Relaxed structures from a DFT study of these cases:
- H2O adsorbed on a full inhibitor layer of butylphosphonic acid (bound by BuPO3H2 + H* → PC4H10O3* + H2; 5.1 per nm²) on Si(100)-(2×1), with one H on each dimer atom
- the reaction C4H10O3P* + H2O → BuPO3H2 + OH* at a full inhibitor layer of butylphosphonic acid (bound by BuPO3H2 + H* → PC4H10O3* + H2; 5.1 per nm²) on Si(100)-(2×1), with one H on each dimer atom

They can include metastable forms and reference structures, such as a clean host or a free molecule. Learned potentials proposed many of the starting structures, and made any amorphous part.

A slab (C24H80O19P6Si56), relaxed in r2SCAN+rVV10 with the first 32 atoms held:
185
Lattice="10.8715 0 0 0 10.8715 0 0 0 32.5" pbc="T T F"
H 0.806 0.806 6.005
H 6.239 0.804 6
H 1.912 1.912 6.005
H 7.35 1.914 6
H 3.524 3.524 6.005
H 8.957 3.522 6
H 4.63 4.63 6.005
H 10.068 4.632 6
H 0.804 6.239 6
H 6.242 6.242 6.005
H 7.348 7.348 6.005
H 1.914 7.35 6
H 3.522 8.957 6
H 8.959 8.959 6.005
H 4.632 10.068 6
H 10.066 10.066 6.005
Si 0 0 6.928
Si 5.436 0 6.928
Si 2.718 2.718 6.928
Si 8.154 2.718 6.928
Si 0 5.436 6.928
Si 5.436 5.436 6.928
Si 2.718 8.154 6.928
Si 8.154 8.154 6.928
Si 4.077 1.359 8.287
Si 9.513 1.359 8.287
Si 1.359 4.077 8.287
Si 6.795 4.077 8.287
Si 4.077 6.795 8.287
Si 9.513 6.795 8.287
Si 1.359 9.513 8.287
Si 6.795 9.513 8.287
Si 5.456 2.701 9.641
Si 10.841 2.749 9.638
Si 8.163 5.426 9.647
Si 2.694 5.454 9.649
Si 0.024 8.124 9.641
Si 5.423 8.176 9.643
Si 2.746 10.845 9.632
Si 8.137 0.013 9.653
Si 1.361 1.36 10.887
Si 4.072 4.07 10.931
Si 6.792 6.806 10.95
Si 9.515 9.485 10.933
Si 6.792 1.365 11.071
Si 9.5 4.091 11.074
Si 1.346 6.785 11.086
Si 4.098 9.523 11.067
Si 0.014 0.003 12.205
Si 2.716 2.683 12.23
Si 5.417 5.444 12.26
Si 8.174 8.135 12.298
Si 2.733 8.156 12.44
Si 5.439 0.021 12.479
Si 8.139 2.738 12.466
Si 10.852 5.426 12.497
Si 9.604 1.316 13.663
Si 4.014 1.433 13.749
Si 1.412 3.967 13.687
Si 6.702 4.148 13.739
Si 4.107 6.743 13.743
Si 6.888 9.502 13.742
Si 1.358 9.616 13.676
Si 9.458 6.833 13.824
Si 0.497 2.185 14.941
Si 4.885 3.253 14.943
Si 3.152 4.932 14.926
Si 5.943 7.689 14.872
Si 10.447 8.713 14.856
Si 8.754 10.39 14.883
Si 2.239 0.504 14.979
Si 7.586 5.935 14.992
O 5.595 0.131 15.809
H 5.433 10.136 16.211
H 0.012 2.527 16.298
H 5.279 2.875 16.32
O 2.444 5.299 16.421
O 5.533 8.252 16.435
H 5.994 0.664 16.518
O 0.038 8.539 16.492
O 2.708 10.819 16.503
O 8.749 10.807 16.508
O 7.689 5.565 16.625
O 10.364 6.101 16.704
O 8.277 3.17 17.105
O 4.922 5.923 17.09
O 2.642 2.941 17.247
H 0.101 5.088 17.319
P 10.266 7.428 17.402
H 7.537 2.127 17.504
P 4.785 7.353 17.513
O 3.311 7.759 17.538
P 2.157 4.317 17.604
O 8.782 7.799 17.617
P 7.704 4.428 17.688
H 5.611 4.931 17.734
O 7.086 1.217 17.88
O 0.637 4.343 17.879
P 8.231 0.171 17.959
H 1.903 1.982 17.969
P 2.641 0.047 18.064
H 2.897 8.616 18.066
H 8.401 8.681 18.07
H 4.483 1.543 18.225
O 6.243 4.221 18.18
H 9.835 1.837 18.443
H 4.985 10.738 18.376
O 1.587 1.109 18.456
O 7.746 9.771 18.589
H 10.445 0.225 18.717
C 4.224 0.587 18.685
H 1.32 7.485 18.737
O 2.284 9.596 18.679
C 9.579 0.867 18.877
H 6.6 7.312 18.993
C 0.261 7.371 18.965
C 5.609 7.776 19.042
H 5.809 8.848 18.987
H 3.973 4.586 19.094
H 9.595 4.587 19.117
C 2.917 4.86 19.133
H 8.659 6.084 19.074
C 8.584 4.999 19.153
H 2.851 5.947 19.199
H 0.124 6.341 19.308
H 0.042 9.361 19.766
C 10.713 8.332 20.069
C 4.204 0.693 20.214
H 2.163 3.123 20.191
H 5.842 2.074 20.309
C 2.246 4.205 20.344
H 3.888 7.858 20.337
H 9.634 8.253 20.255
C 9.249 0.979 20.365
H 1.219 4.572 20.437
C 4.906 7.451 20.353
H 6.311 0.397 20.451
H 3.433 1.407 20.525
H 8.317 1.539 20.497
C 7.893 4.657 20.476
H 6.885 5.082 20.477
H 4.813 6.37 20.485
H 7.76 3.575 20.579
H 3.916 10.598 20.646
H 10.536 2.656 20.748
C 5.555 1.122 20.769
H 9.059 10.852 20.774
H 0.417 1.108 21.038
H 1.684 8.125 21.137
C 10.35 1.659 21.166
C 0.613 8.03 21.349
H 5.823 9.112 21.361
H 4.038 4.135 21.532
H 8.894 6.255 21.508
C 5.664 8.043 21.537
C 3.001 4.477 21.639
H 0.445 6.983 21.632
H 6.665 7.596 21.582
H 9.636 4.684 21.746
C 8.667 5.194 21.674
H 3.048 5.559 21.805
C 5.555 1.242 22.286
H 0.461 9.988 22.255
C 0.234 8.948 22.5
C 9.98 1.764 22.639
H 4.844 2.001 22.625
H 6.543 1.519 22.664
H 2.293 2.72 22.692
H 10.036 8.885 22.716
H 5.274 0.296 22.757
H 9.066 2.349 22.765
C 2.35 3.802 22.836
H 3.95 8.311 22.834
H 6.968 5.621 22.947
C 4.936 7.837 22.857
H 1.329 4.168 22.979
C 7.893 5.039 22.976
H 9.796 0.776 23.067
H 7.614 3.997 23.149
H 4.783 6.775 23.065
H 10.764 2.242 23.227
H 0.774 8.695 23.414
H 5.49 8.263 23.695
H 2.904 3.99 23.758
H 8.474 5.377 23.836

A slab (C24H80O19P6Si56), relaxed in r2SCAN+rVV10 with the first 32 atoms held:
185
Lattice="10.8715 0 0 0 10.8715 0 0 0 32.5" pbc="T T F"
H 0.806 0.806 6.005
H 6.239 0.804 6
H 1.912 1.912 6.005
H 7.35 1.914 6
H 3.524 3.524 6.005
H 8.957 3.522 6
H 4.63 4.63 6.005
H 10.068 4.632 6
H 0.804 6.239 6
H 6.242 6.242 6.005
H 7.348 7.348 6.005
H 1.914 7.35 6
H 3.522 8.957 6
H 8.959 8.959 6.005
H 4.632 10.068 6
H 10.066 10.066 6.005
Si 0 0 6.928
Si 5.436 0 6.928
Si 2.718 2.718 6.928
Si 8.154 2.718 6.928
Si 0 5.436 6.928
Si 5.436 5.436 6.928
Si 2.718 8.154 6.928
Si 8.154 8.154 6.928
Si 4.077 1.359 8.287
Si 9.513 1.359 8.287
Si 1.359 4.077 8.287
Si 6.795 4.077 8.287
Si 4.077 6.795 8.287
Si 9.513 6.795 8.287
Si 1.359 9.513 8.287
Si 6.795 9.513 8.287
Si 8.136 0.017 9.648
Si 5.461 2.699 9.64
Si 10.84 2.751 9.642
Si 2.691 5.454 9.644
Si 0.024 8.12 9.64
Si 5.422 8.176 9.645
Si 2.748 10.843 9.634
Si 8.164 5.428 9.654
Si 1.364 1.358 10.888
Si 4.077 4.077 10.918
Si 9.517 9.491 10.921
Si 6.787 6.809 10.957
Si 6.807 1.374 11.073
Si 9.501 4.093 11.083
Si 1.339 6.772 11.085
Si 4.091 9.515 11.074
Si 2.725 2.694 12.217
Si 0.02 10.863 12.201
Si 5.403 5.447 12.263
Si 8.168 8.159 12.292
Si 2.728 8.132 12.438
Si 5.447 0.024 12.466
Si 8.144 2.745 12.482
Si 10.848 5.426 12.513
Si 9.62 1.308 13.656
Si 4.021 1.434 13.722
Si 1.426 3.954 13.689
Si 6.689 4.161 13.736
Si 6.872 9.502 13.744
Si 1.356 9.59 13.667
Si 4.104 6.74 13.758
Si 9.427 6.854 13.813
Si 2.259 0.476 14.94
Si 0.531 2.154 14.93
Si 3.152 4.921 14.944
Si 5.931 7.704 14.899
Si 10.435 8.713 14.86
Si 8.746 10.399 14.879
Si 4.894 3.238 14.954
Si 7.572 5.931 15.014
O 9.525 4.106 15.188
H 9.981 4.813 15.681
H 9.092 3.587 15.902
H 0.158 2.354 16.347
H 5.304 2.826 16.319
O 2.414 5.281 16.433
O 5.5 8.29 16.434
O 0.036 8.545 16.495
O 2.78 10.826 16.464
O 8.704 10.83 16.499
O 7.632 5.586 16.67
O 10.389 6.115 16.794
O 4.882 5.956 17.07
O 2.699 2.955 17.318
O 8.177 3.209 17.282
P 10.253 7.471 17.438
H 0.145 5.082 17.464
P 4.74 7.396 17.488
O 3.258 7.761 17.494
H 7.309 2.053 17.575
P 2.182 4.322 17.644
O 8.772 7.832 17.617
P 7.601 4.502 17.792
H 5.515 5.037 17.752
P 8.171 0.177 17.945
O 6.957 1.136 17.865
O 0.654 4.3 17.935
P 2.633 0.045 18.021
H 1.886 1.975 17.96
H 2.838 8.625 18.013
H 8.356 8.73 18.087
H 4.442 1.553 18.234
O 6.142 4.327 18.269
H 4.963 10.759 18.314
O 1.547 1.088 18.383
H 9.753 1.882 18.397
O 2.245 9.597 18.625
O 7.746 9.762 18.594
H 10.373 0.281 18.71
C 4.198 0.582 18.668
H 1.295 7.519 18.793
C 9.502 0.922 18.852
C 0.232 7.436 19.011
H 6.543 7.36 18.978
C 5.549 7.819 19.026
H 5.747 8.891 18.959
H 3.979 4.676 19.138
H 8.57 6.192 19.133
H 9.511 4.698 19.183
C 2.916 4.919 19.165
C 8.499 5.109 19.23
H 2.815 6.004 19.215
H 0.064 6.418 19.376
H 0.038 9.448 19.76
C 10.696 8.43 20.091
C 4.173 0.649 20.198
H 2.195 3.171 20.229
C 9.171 1.072 20.335
H 5.767 2.079 20.32
C 4.859 7.506 20.345
H 3.84 7.913 20.335
H 9.617 8.368 20.278
C 2.259 4.255 20.38
H 6.285 0.416 20.463
H 3.375 1.328 20.522
H 8.239 1.635 20.451
H 1.226 4.604 20.475
H 4.765 6.427 20.488
C 7.837 4.778 20.571
H 6.829 5.205 20.59
H 3.918 10.536 20.608
H 10.444 2.768 20.676
H 7.707 3.697 20.687
H 8.984 0.085 20.772
C 5.503 1.116 20.773
H 0.345 1.233 20.985
C 10.274 1.777 21.114
H 1.667 8.23 21.159
H 5.8 9.17 21.327
C 0.595 8.151 21.376
C 5.631 8.105 21.517
H 4.051 4.201 21.568
H 8.862 6.386 21.562
H 6.627 7.648 21.559
C 3.012 4.541 21.672
C 8.642 5.327 21.744
H 0.417 7.113 21.686
H 9.613 4.818 21.791
H 3.056 5.624 21.83
H 0.466 10.132 22.233
C 5.48 1.233 22.29
C 0.228 9.102 22.505
C 9.919 1.902 22.588
H 4.744 1.972 22.619
H 6.454 1.536 22.682
H 8.99 2.464 22.714
H 2.289 2.794 22.734
H 10.029 9.055 22.724
H 5.216 0.279 22.755
C 4.912 7.923 22.846
H 3.933 8.411 22.826
C 2.361 3.876 22.875
H 9.767 0.918 23.038
H 1.346 4.256 23.023
C 7.908 5.182 23.07
H 6.98 5.76 23.063
H 4.746 6.865 23.066
H 10.696 2.413 23.157
H 7.64 4.141 23.263
H 0.767 8.865 23.424
H 5.481 8.35 23.674
H 2.923 4.058 23.793
H 8.514 5.533 23.907

A slab (C24H78O18P6Si56), relaxed in r2SCAN+rVV10 with the first 32 atoms held:
182
Lattice="10.8715 0 0 0 10.8715 0 0 0 32.5" pbc="T T F"
H 0.806 0.806 6.005
H 6.239 0.804 6
H 1.912 1.912 6.005
H 7.35 1.914 6
H 3.524 3.524 6.005
H 8.957 3.522 6
H 4.63 4.63 6.005
H 10.068 4.632 6
H 0.804 6.239 6
H 6.242 6.242 6.005
H 7.348 7.348 6.005
H 1.914 7.35 6
H 3.522 8.957 6
H 8.959 8.959 6.005
H 4.632 10.068 6
H 10.066 10.066 6.005
Si 0 0 6.928
Si 5.436 0 6.928
Si 2.718 2.718 6.928
Si 8.154 2.718 6.928
Si 0 5.436 6.928
Si 5.436 5.436 6.928
Si 2.718 8.154 6.928
Si 8.154 8.154 6.928
Si 4.077 1.359 8.287
Si 9.513 1.359 8.287
Si 1.359 4.077 8.287
Si 6.795 4.077 8.287
Si 4.077 6.795 8.287
Si 9.513 6.795 8.287
Si 1.359 9.513 8.287
Si 6.795 9.513 8.287
Si 5.456 2.7 9.643
Si 10.84 2.75 9.636
Si 2.693 5.455 9.647
Si 0.023 8.123 9.643
Si 5.424 8.175 9.644
Si 2.749 10.843 9.633
Si 8.136 0.013 9.652
Si 8.164 5.428 9.65
Si 1.36 1.358 10.881
Si 4.076 4.079 10.928
Si 9.513 9.488 10.933
Si 6.792 6.809 10.956
Si 6.797 1.367 11.073
Si 9.501 4.09 11.073
Si 1.346 6.782 11.086
Si 4.095 9.515 11.07
Si 0.013 0.004 12.201
Si 2.706 2.698 12.215
Si 5.419 5.445 12.266
Si 8.177 8.139 12.306
Si 2.736 8.144 12.443
Si 5.44 0.017 12.476
Si 8.142 2.739 12.467
Si 10.853 5.423 12.498
Si 9.607 1.317 13.663
Si 4.001 1.439 13.715
Si 1.415 3.968 13.695
Si 6.702 4.143 13.74
Si 1.353 9.605 13.663
Si 4.116 6.743 13.756
Si 9.452 6.822 13.826
Si 6.882 9.499 13.753
Si 0.501 2.179 14.943
Si 4.894 3.23 14.943
Si 3.166 4.923 14.932
Si 5.939 7.702 14.906
Si 10.447 8.697 14.851
Si 8.764 10.388 14.883
Si 2.24 0.493 14.954
Si 7.579 5.931 14.999
H 0.017 2.515 16.301
H 5.286 2.796 16.303
O 2.465 5.297 16.423
O 5.547 8.26 16.454
O 0.043 8.523 16.479
O 2.78 10.815 16.451
O 8.792 10.772 16.507
O 7.707 5.535 16.616
O 10.39 6.083 16.681
O 8.251 3.108 17.003
O 4.959 5.914 17.078
O 2.651 2.929 17.204
H 0.12 5.08 17.306
H 7.403 1.998 17.404
P 10.278 7.405 17.39
P 4.816 7.342 17.517
P 2.175 4.3 17.594
P 7.711 4.349 17.635
O 3.332 7.712 17.553
O 8.796 7.768 17.609
H 5.632 4.9 17.711
O 7.019 1.115 17.792
P 8.214 0.143 17.938
H 1.902 1.956 17.909
O 0.657 4.335 17.873
P 2.659 0.026 18.016
H 2.915 8.582 18.039
O 6.248 4.165 18.133
H 8.412 8.658 18.068
H 4.474 1.536 18.208
H 4.998 10.741 18.26
O 1.584 1.079 18.379
H 9.751 1.875 18.433
C 4.237 0.559 18.635
O 2.278 9.578 18.617
O 7.781 9.733 18.586
H 10.421 0.284 18.688
H 1.334 7.444 18.728
C 9.533 0.893 18.862
H 8.718 5.975 19.009
C 0.273 7.348 18.953
H 6.628 7.298 19
H 5.823 8.829 19.002
H 4.003 4.541 19.072
H 9.602 4.451 19.085
C 2.948 4.815 19.124
C 8.605 4.895 19.105
C 5.633 7.754 19.051
H 2.884 5.901 19.206
H 0.119 6.322 19.304
H 0.058 9.35 19.725
C 10.73 8.325 20.045
C 4.238 0.605 20.167
H 2.199 3.062 20.162
H 9.653 8.248 20.236
H 5.861 2.003 20.273
C 2.285 4.142 20.33
H 3.911 7.813 20.346
H 6.347 0.328 20.402
C 9.224 0.977 20.355
H 1.259 4.51 20.435
C 7.893 4.606 20.429
H 6.896 5.057 20.41
C 4.932 7.414 20.359
H 3.456 1.291 20.514
H 8.289 1.524 20.513
H 4.845 6.331 20.484
H 7.73 3.531 20.559
H 3.976 10.49 20.567
C 5.584 1.044 20.726
H 10.509 2.656 20.735
H 9.053 10.841 20.751
H 0.401 1.108 21
C 10.334 1.655 21.147
H 1.706 8.131 21.107
C 0.636 8.039 21.326
H 8.897 6.212 21.444
H 5.845 9.072 21.373
H 4.084 4.045 21.504
C 5.688 8.002 21.547
C 3.05 4.395 21.622
C 8.667 5.154 21.622
H 0.468 6.995 21.622
H 6.689 7.557 21.59
H 9.634 4.643 21.702
H 3.108 5.475 21.798
C 5.583 1.153 22.243
H 0.487 10.007 22.207
C 0.262 8.971 22.467
H 6.571 1.423 22.625
C 9.987 1.746 22.626
H 4.874 1.912 22.585
H 5.298 0.205 22.708
H 2.331 2.635 22.664
H 10.065 8.91 22.69
H 9.075 2.33 22.773
C 2.402 3.716 22.818
H 3.974 8.267 22.845
C 7.89 5.014 22.924
H 6.96 5.586 22.883
C 4.96 7.793 22.867
H 9.808 0.753 23.047
H 1.389 4.094 22.975
H 7.621 3.972 23.113
H 4.807 6.73 23.072
H 10.781 2.217 23.207
H 0.808 8.729 23.381
H 2.968 3.886 23.736
H 5.516 8.217 23.705
H 8.465 5.371 23.781

A slab (C20H69O16P5Si56), relaxed in r2SCAN+rVV10 with the first 32 atoms held:
166
Lattice="10.8715 0 0 0 10.8715 0 0 0 32.5" pbc="T T F"
H 0.806 0.806 6.005
H 6.239 0.804 6
H 1.912 1.912 6.005
H 7.35 1.914 6
H 3.524 3.524 6.005
H 8.957 3.522 6
H 4.63 4.63 6.005
H 10.068 4.632 6
H 0.804 6.239 6
H 6.242 6.242 6.005
H 7.348 7.348 6.005
H 1.914 7.35 6
H 3.522 8.957 6
H 8.959 8.959 6.005
H 4.632 10.068 6
H 10.066 10.066 6.005
Si 0 0 6.928
Si 5.436 0 6.928
Si 2.718 2.718 6.928
Si 8.154 2.718 6.928
Si 0 5.436 6.928
Si 5.436 5.436 6.928
Si 2.718 8.154 6.928
Si 8.154 8.154 6.928
Si 4.077 1.359 8.287
Si 9.513 1.359 8.287
Si 1.359 4.077 8.287
Si 6.795 4.077 8.287
Si 4.077 6.795 8.287
Si 9.513 6.795 8.287
Si 1.359 9.513 8.287
Si 6.795 9.513 8.287
Si 8.141 0.01 9.648
Si 5.455 2.698 9.642
Si 10.847 2.741 9.646
Si 8.161 5.43 9.643
Si 2.691 5.461 9.64
Si 0.028 8.12 9.644
Si 2.75 10.842 9.632
Si 5.415 8.183 9.653
Si 1.371 1.343 10.9
Si 4.069 4.084 10.915
Si 6.793 6.812 10.949
Si 9.519 9.486 10.93
Si 6.789 1.348 11.065
Si 9.501 4.098 11.062
Si 1.364 6.793 11.091
Si 4.076 9.521 11.091
Si 2.716 2.707 12.219
Si 5.397 5.462 12.247
Si 0.04 10.834 12.22
Si 8.167 8.153 12.296
Si 8.135 2.731 12.431
Si 5.434 0.013 12.492
Si 10.858 5.44 12.477
Si 2.726 8.156 12.493
Si 9.613 1.311 13.605
Si 4.012 1.461 13.734
Si 1.4 3.975 13.68
Si 6.694 4.15 13.678
Si 4.145 6.762 13.78
Si 9.453 6.84 13.791
Si 6.848 9.458 13.763
Si 1.325 9.577 13.775
Si 8.715 10.413 14.818
Si 0.483 2.179 14.916
Si 4.874 3.316 14.919
Si 3.132 4.964 14.914
Si 2.253 0.521 14.972
Si 7.651 5.845 14.966
Si 5.996 7.635 14.989
Si 10.365 8.691 14.966
H 10.816 2.505 16.253
H 5.241 3.041 16.349
O 8.616 0.054 16.417
O 8.071 5.119 16.368
O 2.454 5.336 16.406
O 2.884 0.091 16.47
O 6.233 0.759 16.544
H 5.853 1.66 16.479
O 5.618 8.168 16.529
O 10.656 8.55 16.637
H 8.734 5.596 16.921
H 8.204 2.86 17.083
O 2.504 2.978 17.282
P 7.543 0.596 17.416
O 5.195 5.797 17.353
O 0.473 4.357 17.645
P 2.024 4.368 17.561
P 4.931 7.229 17.628
O 3.412 7.557 17.555
H 10.846 5.242 17.683
O 9.927 6.373 17.688
O 8.352 8.263 17.685
P 9.852 7.864 17.807
H 1.636 1.906 17.886
C 8.134 2.192 17.949
H 3.015 8.422 17.926
P 2.551 0.041 18.01
H 7.997 9.148 18.049
O 1.335 0.996 18.245
H 9.161 2.014 18.293
O 2.245 9.535 18.477
O 7.339 10.477 18.51
H 4.844 0.127 18.598
H 4.11 1.736 18.582
H 6.294 3.065 18.68
H 8.013 4.824 18.833
C 3.96 0.698 18.893
H 10.463 10.514 18.983
C 7.294 2.817 19.061
H 3.71 4.911 19.098
C 2.62 4.994 19.121
H 5.741 8.935 19.056
H 2.381 6.059 19.177
C 5.577 7.862 19.181
H 6.568 7.414 19.302
H 0.72 8.246 19.323
C 10.511 8.395 19.373
C 7.923 4.083 19.628
C 10.19 9.828 19.789
H 7.159 2.085 19.862
H 9.115 9.936 19.946
H 8.94 3.856 19.971
H 10.1 7.675 20.09
H 2.189 3.153 20.178
C 2 4.227 20.29
H 0.911 4.348 20.266
H 3.719 8.048 20.265
C 3.73 0.594 20.406
H 6.087 4.896 20.423
C 4.709 7.599 20.408
H 4.546 6.526 20.541
H 2.783 1.077 20.676
H 0.078 1.491 20.652
H 3.621 10.411 20.681
C 7.096 4.653 20.771
H 5.804 0.733 20.929
H 4.964 2.272 20.934
H 1.133 10.107 20.898
C 0.058 10.237 21.056
C 4.862 1.216 21.212
H 7.538 5.568 21.17
C 10.626 0.807 21.441
H 5.546 9.232 21.526
H 9.552 0.955 21.59
H 7.004 3.939 21.595
C 2.526 4.694 21.642
H 3.603 4.496 21.702
H 2.412 5.781 21.715
C 5.345 8.165 21.673
H 6.321 7.692 21.826
H 10.648 9.564 21.875
H 0.261 1.094 22.365
C 4.645 1.094 22.714
H 1.897 2.934 22.737
C 1.806 4.02 22.801
H 0.74 4.258 22.786
H 3.496 8.434 22.775
C 4.473 7.96 22.904
H 4.57 0.046 23.015
H 3.722 1.591 23.019
H 4.301 6.897 23.088
H 5.466 1.544 23.274
H 2.208 4.336 23.765
H 4.933 8.382 23.8

A molecule (C4H11O3P), relaxed in r2SCAN+rVV10:
19
C4H11O3P
C -0.011 0.718 2.929
C 0.343 -0.255 1.814
C -0.037 0.276 0.437
C 0.319 -0.703 -0.68
P -0.056 -0.066 -2.307
O 0.577 1.192 -2.724
O 0.292 -1.31 -3.254
O -1.657 -0.002 -2.293
H 0.27 0.325 3.907
H 0.503 1.672 2.793
H -1.084 0.92 2.947
H -0.161 -1.213 1.983
H 1.417 -0.468 1.833
H -1.111 0.484 0.41
H 0.47 1.229 0.257
H 1.39 -0.928 -0.675
H -0.209 -1.654 -0.559
H -1.964 0.788 -2.751
H 0.71 -1.007 -4.067

A slab (C20H69O16P5Si56), relaxed in r2SCAN+rVV10 with the first 32 atoms held:
166
Lattice="10.8715 0 0 0 10.8715 0 0 0 32.5" pbc="T T F"
H 0.806 0.806 6.005
H 6.239 0.804 6
H 1.912 1.912 6.005
H 7.35 1.914 6
H 3.524 3.524 6.005
H 8.957 3.522 6
H 4.63 4.63 6.005
H 10.068 4.632 6
H 0.804 6.239 6
H 6.242 6.242 6.005
H 7.348 7.348 6.005
H 1.914 7.35 6
H 3.522 8.957 6
H 8.959 8.959 6.005
H 4.632 10.068 6
H 10.066 10.066 6.005
Si 0 0 6.928
Si 5.436 0 6.928
Si 2.718 2.718 6.928
Si 8.154 2.718 6.928
Si 0 5.436 6.928
Si 5.436 5.436 6.928
Si 2.718 8.154 6.928
Si 8.154 8.154 6.928
Si 4.077 1.359 8.287
Si 9.513 1.359 8.287
Si 1.359 4.077 8.287
Si 6.795 4.077 8.287
Si 4.077 6.795 8.287
Si 9.513 6.795 8.287
Si 1.359 9.513 8.287
Si 6.795 9.513 8.287
Si 8.141 0.01 9.647
Si 5.455 2.699 9.642
Si 10.847 2.741 9.645
Si 8.161 5.431 9.643
Si 2.69 5.461 9.64
Si 0.028 8.12 9.644
Si 2.75 10.842 9.633
Si 5.415 8.183 9.653
Si 1.371 1.344 10.9
Si 4.069 4.085 10.914
Si 6.793 6.812 10.948
Si 9.519 9.487 10.929
Si 6.79 1.348 11.065
Si 9.502 4.099 11.061
Si 1.365 6.794 11.091
Si 4.076 9.521 11.091
Si 2.716 2.707 12.219
Si 5.396 5.463 12.245
Si 0.04 10.836 12.218
Si 8.168 8.154 12.295
Si 8.135 2.732 12.428
Si 5.434 0.012 12.491
Si 10.859 5.44 12.476
Si 2.726 8.156 12.494
Si 9.612 1.312 13.604
Si 4.012 1.46 13.733
Si 1.401 3.976 13.681
Si 6.694 4.15 13.672
Si 4.145 6.761 13.781
Si 9.454 6.842 13.79
Si 6.848 9.458 13.762
Si 1.324 9.579 13.772
Si 8.714 10.415 14.817
Si 0.483 2.18 14.915
Si 4.878 3.313 14.916
Si 3.135 4.962 14.915
Si 2.252 0.521 14.97
Si 7.653 5.843 14.96
Si 5.998 7.633 14.988
Si 10.365 8.693 14.963
H 10.816 2.508 16.252
H 5.251 3.036 16.344
O 8.612 0.055 16.416
O 8.075 5.112 16.358
O 2.461 5.329 16.41
O 2.881 0.088 16.469
H 5.85 1.646 16.474
O 5.623 8.166 16.53
O 6.222 0.744 16.559
O 10.658 8.555 16.635
H 8.742 5.586 16.908
H 8.177 2.861 17.074
O 2.509 2.969 17.282
P 7.541 0.592 17.42
O 5.206 5.795 17.359
P 2.033 4.36 17.564
P 4.939 7.227 17.631
O 3.419 7.551 17.56
O 0.483 4.352 17.659
H 10.856 5.238 17.683
O 9.935 6.368 17.666
O 8.357 8.256 17.688
P 9.858 7.856 17.801
H 1.628 1.896 17.887
C 8.122 2.195 17.943
H 3.019 8.416 17.926
P 2.548 0.034 18.008
H 8.007 9.141 18.052
O 1.329 0.986 18.245
H 9.154 2.029 18.278
O 2.243 9.527 18.473
O 7.35 10.475 18.518
H 4.841 0.125 18.595
H 4.102 1.731 18.586
H 6.275 3.035 18.696
H 7.939 4.841 18.795
C 3.955 0.691 18.894
H 10.468 10.496 19
C 7.286 2.817 19.061
H 3.728 4.896 19.096
C 2.638 4.981 19.123
H 5.751 8.935 19.056
H 2.402 6.047 19.181
C 5.585 7.862 19.183
H 6.575 7.413 19.306
H 0.729 8.225 19.317
C 10.519 8.373 19.37
C 7.896 4.105 19.599
C 10.198 9.802 19.8
H 7.183 2.093 19.875
H 8.929 3.911 19.913
H 9.123 9.908 19.961
H 10.11 7.645 20.081
H 2.212 3.141 20.182
C 2.021 4.214 20.294
H 0.932 4.332 20.271
H 3.727 8.055 20.265
C 3.73 0.581 20.406
H 6.066 4.883 20.441
C 4.716 7.603 20.409
H 4.548 6.531 20.542
H 2.781 1.057 20.681
H 0.096 1.456 20.678
H 3.628 10.397 20.678
C 7.088 4.663 20.761
H 5.804 0.732 20.919
H 4.955 2.264 20.934
H 1.144 10.066 20.907
H 7.522 5.591 21.143
C 0.07 10.199 21.069
C 4.861 1.208 21.209
C 10.647 0.768 21.465
H 5.555 9.234 21.527
H 9.575 0.92 21.622
H 7.034 3.953 21.592
C 2.547 4.683 21.645
H 3.625 4.49 21.703
H 2.427 5.769 21.721
C 5.351 8.167 21.675
H 6.327 7.693 21.828
H 10.66 9.521 21.883
H 0.289 1.047 22.388
C 4.654 1.079 22.711
H 1.922 2.917 22.732
C 1.832 4.003 22.803
H 0.766 4.241 22.796
H 3.502 8.44 22.774
C 4.478 7.964 22.905
H 4.58 0.031 23.009
H 3.733 1.576 23.025
H 4.304 6.901 23.089
H 5.479 1.528 23.269
H 2.24 4.31 23.768
H 4.937 8.386 23.801
